PET-OMAD-S (machine-learned potential) predicts that hcp Al (P63/mmc) (+3.6% shear strain between [1-100] and [0001]) (remark: without LO-TO splitting) has an ω_max(Γ) of 317 cm⁻¹.
r²SCAN+D3(BJ)-ATM predicts that In2Ag2Se3Te (C2) has a volume of 29.1 Å³ per atom.
SevenNet-l3i5 (machine-learned potential) predicts that Au2Pd2Mo (P-3m1) has a GH of 22.99 GPa, a Young's modulus (Voigt–Reuss–Hill average) of 65.36 GPa, an elastic modulus C11 of 185.7 GPa, an elastic modulus C12 of 130.6 GPa, an elastic modulus C13 of 107.0 GPa and an elastic modulus C33 of 192.3 GPa.
PBEsol gives FeAsO4 (I4_1md) a calculated density of 5.973 g/cc, an average nearest-neighbor distance of 1.847 Å, an a-axis length of 6.135 Å, a lattice constant c of 5.755 Å and an average nearest-neighbor distance at the 6-coordinate Fe site of 1.877 Å. As measured, FeAsO4 (monoclinic, P21/c) has a density of 4.32 g/cm³ (single crystal, specific gravity).
r2SCAN predicts that CaO3 (Aea2) has a calculated density of 3.034 g/cc, an average nearest-neighbor distance of 1.676 Å, an a-axis length of 5.656 Å, a lattice parameter b of 6.080 Å, a lattice constant c of 5.607 Å and a mean first-shell distance at the O site of 1.447 Å.
r²SCAN-L predicts that NbTaO2Br4I2 (Cm) has a computed band gap Eg of 1.07 eV.
PET-OMat-S+D3(BJ) (machine-learned potential) gives SnMgO2 (I4mm) a volume of 17.0 Å³ per atom.
LDA (VWN) predicts that AcCsSe2 (P6_3/mmc) has a mh* (harmonic average over directions) of 0.898 m₀.
MS2 predicts that GaAl3As3Sb (P3m1) (+2.4% biaxial strain in the (0001) plane, other dimensions held) has a computed Eg^dir of 0.453 eV.
HSE06 predicts that ordered Ga0.5Al0.5N (R3m) has a computed Eg^dir of 3.883 eV.
MACE-MPA-0 (machine-learned potential) predicts that Zn6Ni3Rh2Co (Immm) has a volume of 12.8 Å³ per atom.
LDA gives TaSn2Se4Te2 (C2/m) (+1% (001) biaxial strain) a near-Fermi-level density of states (DOS, window half-width ≈ 0.2 eV) of 0.437 states/eV per atom, a strain energy per atom of 1.031 meV per atom and a ⟨σ∥⟩ (tension positive) of 0.598 GPa.